{"compound": "In5PAs4", "space_group": "I-4m2", "system": "+4.5% biaxial strain in the (001) plane", "method": "GGA-PBE", "perpendicular strain ε⊥ along the (001) normal [%]": -4.944}
{"compound": "LaYAl2O6", "space_group": "I-42m", "system": "+3% biaxial strain in the (001) plane", "method": "GGA-PBE", "perpendicular strain ε⊥ along the (001) normal [%]": -2.050}
{"compound": "stannite Cu2MnSnS4", "space_group": "I-42m", "system": "+0.75% biaxial strain in the (001) plane", "method": "GGA-PBEsol", "perpendicular strain ε⊥ along the (001) normal [%]": -0.996}
{"compound": "Zr2TiSiO8", "space_group": "I-4m2", "system": "+2% biaxial strain in the (001) plane", "method": "GGA-PBE", "perpendicular strain ε⊥ along the (001) normal [%]": -1.236}